First-principles data

GeF + I⁻ channel of DEA to gaseous GeFI by r2SCAN-D4//ωB97X-D3(BJ) (remark: not checked against measurements) -> thermochemical threshold energy at 0 K -0.04 eV
methylated amorphous SiO2 (a model of SiOCH), with 2.8 Si-CH3 and 1.4 OH per nm², reaction O-H* + Ru(EtCp)(NC4H4) → O-Ru(NC4H4)* + EtCpH (Ru(EtCp)(NC4H4) = (ethylcyclopentadienyl)(pyrrolyl)ruthenium), 1.45 nm² cell by r2SCAN+rVV10 (remark: one patch of a glass that a learned potential made; the slab may have a lower form) -> length of the new Ru-O bond in the product 1.91 Å
(0001)-oriented α-Al2O3 with a hydroxylated surface (15.3 bridging OH sites/nm²), band of the bend of OH bonded to two Al (the 3rd highest in wavenumber of 4 such; 2 modes per cell) at the reacting site after the step O-H* + MoOCl4 → O-MoOCl3* + HCl, A_cell = 1.4 nm² by DFT-PBEsol (remark: not checked against measurements; the product may have lower forms; less sure, as it couples to atoms that were held; rough, from few k-points) -> infrared intensity (per cell, summed over both in-plane directions) 490 km/mol
gas-phase dissociative ionization e⁻ + nacnac → CH3NC(CH3)CHC(CH3)N⁺ (rearranged) + CH3 + 2 e⁻, parent molecule: the neutral radical of the N,N'-dimethyl-2,4-pentanediiminato ligand by B2GP-PLYP-D3(BJ)//ωB97X-D3(BJ) (remark: not checked against measurements; spin-contaminated) -> thermochemical threshold energy at 0 K 8.30 eV
monoclinic HfO2, K in an interstitial position by DD-RSH-CAM (remark: the carriers may be the host's own; a lower state may be missing; this method missed its lab check on levels) -> emission width at 300 K (hole capture at charge 0) 0.54 eV
β-Si3N4(0001) with 6.0 NH2 and 6.0 NH per nm², band of the symmetric Si-H stretch of SiH2 bonded to I and N (one mode per cell) at the reacting site after the step N-H* + SiH2I2 → N-SiH2I* + HI, 1.5 nm² cell by DFT-PBEsol (remark: such values missed their lab check in r2SCAN+rVV10; the product may have lower forms) -> harmonic wavenumber 2153 cm-1
Cu(111) with adsorbed CH3Cl by RPBE//rev-vdW-DF2 (remark: the same calculation in rev-vdW-DF2 missed its lab check) -> adsorption energy (negative if bound) 0.21 eV, formation energy (against CH4(g), HCl(g) and H2(g)) 1.14 eV
clean anatase TiO2(101) surface, ordered monolayer of the phosphonic acid C12H27O3P (R-PO(OH)2 → RPO3H* + H*, R = dodecyl, H* on a surface anion), 2.58 molecules/nm², 1 per cell by rev-vdW-DF2 (remark: this kind of calculation missed its lab check; such changes were mostly too negative) -> change in work function on coating (the step in the vacuum level, with no band bending) -1.36 eV
argon–palladium neutral-atom pair in isolation, lowest electronic state found, relative to the separated-atom limit by scalar-relativistic MP2 (remark: not checked against measurements) -> interaction energy (0.3 Å apart) 5844.7 eV, interaction energy (0.35 Å apart) 4019.9 eV, interaction energy (0.4 Å apart) 2797.1 eV, interaction energy (0.45 Å apart) 2011.3 eV, interaction energy (0.5 Å apart) 1486.0 eV, interaction energy (0.6 Å apart) 863.0 eV
gaseous GaH(OtBu), name: (tert-butoxo)hydridogallium by binary-encounter-Bethe (BEB) theory on Hartree-Fock orbitals with an ωB97M-V threshold (remark: not checked against measurements) -> peak total electron-impact ionization cross section 15.2 Å², electron energy at the peak of the ionization cross section 78 eV
amorphous InGaZnO4, Ga atom (bonded to 5 O at 1.86 to 2.11 Å), defect-free, quenched sample 6 by LAK on r2SCAN geometries (remark: such values missed their lab check; a learned potential made the glass) -> quadrupole coupling C_Q of ⁷¹Ga 22.0 MHz
aqueous [Fe(NH2OH)(H2O)5]³⁺ ion, octahedral, sextet, ligand bound by 1 O on N, protonated at amine N; ligand, in any protonation state: hydroxylamine by ωB97M-V/SMD//B3LYP-D4 with no outer waters -> intrinsic atomic orbital charge on Fe 1.95 e, intrinsic atomic orbital charge on the NH2OH ligand 0.32 e, mean intrinsic atomic orbital charge per water ligand 0.15 e, intrinsic atomic orbital charge on the most positive H 0.455 e, spin population on Fe 4.35
conversion of RhO(Me-amd) adsorbed on Rh(111) into surface-bound Rh(Me-amd) and one oxygen adatom, Me-amd: N,N'-dimethylacetamidinate by harmonic transition-state theory on r2SCAN+rVV10//rev-vdW-DF2 (remark: the same calculation in rev-vdW-DF2 missed its lab check on barriers; the slab's lower magnetic state isn't used) -> log10 of the forward rate constant in s⁻¹ (200 °C) 9.3, log10 of the forward rate constant in s⁻¹ (300 °C) 10.0, log10 of the forward rate constant in s⁻¹ (400 °C) 10.5, log10 of the backward rate constant in s⁻¹ (300 °C, per site at unit coverages) 11.1
wurtzite GaN (space group P63mc), Au on Ga's site, charge +1, 3 unpaired electrons, no free-carrier scattering, 1e20 defects/cm³ by r2SCAN + T-matrix and Boltzmann transport (remark: this method missed its lab check on dopants that give free carriers; the defect's scattering is probably a little low; leaves out scattering by the defect's spin or reorientation) -> mean phonon-defect scattering rate from the force-constant change alone (1 THz) 0.052 ns⁻¹, mean phonon-defect scattering rate from the force-constant change alone (1.5 THz) 0.32 ns⁻¹, mean phonon-defect scattering rate from the force-constant change alone (2 THz) 1.4 ns⁻¹, mean phonon-defect scattering rate from the force-constant change alone (3 THz) 33 ns⁻¹, mean phonon-defect scattering rate from the force-constant change alone (4 THz) 82 ns⁻¹, mean phonon-defect scattering rate from the force-constant change alone (6 THz) 49 ns⁻¹
reaction Zn(NH2)(g) + e⁻ → Zn⁺(g) + NH2(g) + 2e⁻ by B2GP-PLYP-D3(BJ)//ωB97X-D3(BJ) (remark: not checked against measurements) -> thermochemical threshold energy at 0 K 10.32 eV
hexagonal wurtzite AlN(0001) slab between the N-terminated (111) surfaces of two VN electrodes shorted together, 8 cation planes thick, rock-salt VN strained to fit the film, abrupt single-domain model, at the interface that the polarization points away from by r2SCAN+rVV10 (remark: not checked against measurements; the electrode is strained by up to 5.6%; an electrode reconstructed) -> areal density of contacts from the film's N to the electrode's N 1.7 per nm², shortest length of contacts from the film's N to the electrode's N 1.45 Å, mean length of contacts from the film's N to the electrode's N 1.45 Å, areal density of contacts from the film's N to the electrode's V 8.6 per nm², shortest length of contacts from the film's N to the electrode's V 1.89 Å, mean length of contacts from the film's N to the electrode's V 2.11 Å